Q: What does HSE06 on r2SCAN geometries give for an O atom (bonded to 1 In and 2 Ga; 2.58 Å from the defect) at an O vacancy holding one H (charge +1; as H on metal; the missing O was bonded to 2 In and 1 Ga; nearest metals Ga at 1.9 Å, In at 2.0 Å, In at 2.4 Å, Ga at 3.3 Å and Zn at 3.4 Å) in amorphous InGaZnO4 (cooled at 3 K/ps) (remark: such values missed their lab check; a learned potential made the glass)?
A: The ¹⁷O quadrupolar coupling constant C_Q is 5.51 MHz.